Computed values

When (cyclopentadienyl)trimethoxohafnium adsorbed on model SiOCH: methylated a-SiO2, 2.8 Si-CH3 nm⁻², 1.4 OH nm⁻² (in-plane cell area 1.45 nm²) is calculated with transition-state theory on r2SCAN+rVV10 (remark: not checked against measurements; one patch of a glass that a learned potential made; the slab may have a lower form), the Arrhenius activation energy Ea,des for desorption of the intact molecule, T = 250 °C is 0.99 eV, the log10 of the prefactor of molecular desorption in s⁻¹ at 250 °C is 21.7, the log10[k_des,mol (s⁻¹)] at 150 °C is 9.8 and the log10[k_des,mol (s⁻¹)] at 250 °C is 12.1.

When WCl5 adsorbed on clean (110) facet of W (in-plane cell area 1.13 nm²) is calculated with transition-state theory on optB88-vdW//r2SCAN+rVV10 (remark: not checked against measurements; a lower, reacted state exists), the Arrhenius activation energy Ea,des for desorption of the intact molecule, T = 250 °C is 5.38 eV, the log10[k_des,mol (s⁻¹)] at 150 °C is -45.8, the log10[k_des,mol (s⁻¹)] at 250 °C is -33.5, the log10[k_des,mol (s⁻¹)] at 350 °C is -25.2 and the log10[k_des,mol (s⁻¹)] at 450 °C is -19.2.